Calculated properties

an O vacancy with added 2 F near the interface of amorphous ZrO2 on amorphous Al2O3, 0.1 Å into the amorphous Al2O3 from interface 1 | HISS (remark: one site in one model; shallow levels aren't counted; a nearby site is lower; a lower state of another sort isn't counted; includes a wider rearrangement of the stack; its depth differs with its charge) | thermodynamically stable charge state with EF at the valence band maximum of amorphous ZrO2: 2 e | equilibrium charge state at EF = EC in a-ZrO2: 0.00 e